Computed values

Crystal, Symmetry, Case, Method, Result
Pt3CuAl8, C2/m, "lead-on-platinum substitution (site 2 of 2), 1 out of 9", DFT (PBEsol), cell length a 7.226 angstrom; lattice parameter b 4.175 angstrom; c-axis lattice parameter 13.90 angstrom; average bond length at the dopant site (8 nearest neighbors) 2.817 angstrom; atomic volume change ΔΩ/Ω0 2.612 %
ordered SnS1.8Se0.2, P3m1, "germanium-on-tin substitution (site 5 of 5), 1 out of 15", r2SCAN+D3(BJ), cell length a 3.659 angstrom; c-axis lattice parameter 29.89 angstrom; average bond length at the dopant site (6 nearest neighbors) 2.453 angstrom; atomic volume change ΔΩ/Ω0 -0.935 %
Sc2AsSb, R-3m, -, r2SCAN meta-GGA, cell length a 3.997 angstrom; c-axis lattice parameter 19.91 angstrom; D_calc 5.184 g cm⁻³; average nearest-neighbor distance 2.804 angstrom; minimum atomic pair distance r_min 2.764 angstrom
In4SiS4, Cc, "magnesium-on-indium substitution (site 3 of 4), 1 out of 16", DFT (PBEsol), cell length a 13.55 angstrom; lattice parameter b 10.66 angstrom; c-axis lattice parameter 6.572 angstrom; average bond length at the dopant site (3 nearest neighbors) 2.502 angstrom; atomic volume change ΔΩ/Ω0 -1.011 %